DFT results

We ran GGA-PBEsol on B2 AlRh (remark: doubtful: two programs disagree under PBEsol) and found that its refractive index at 193 nm is 2.222. When InRbF2Cl2 (P4/mmm) is calculated with GGA-PBEsol, the refractive index at 193 nm is 1.708, the extinction coefficient at 193 nm is 0.287, the long-wavelength refractive index (mean over directions) is 1.628 and the birefringence (extraordinary less ordinary index) is 0.149. When TlSb2O4Br (P4/mmm) is calculated with GGA-PBEsol, the refractive index at 193 nm is 1.458, the extinction coefficient at 193 nm is 1.883 and the long-wavelength refractive index (mean over directions) is 2.716.